First-principles data

[DFT (PBEsol)] Ga6P5As (P3m1), neutral arsenic vacancy (V_As), 48-atom supercell (remark: doubtful: the moment doesn't fit the electron count, so bands are partly filled on this k-mesh): calculated gap between filled and empty levels = 0.000 eV
[DFT (PBEsol)] zinc-blende indium nitride, sulfur at the nitrogen position (S_N), x_S = 25%: calculated gap between filled and empty levels = 0.000 eV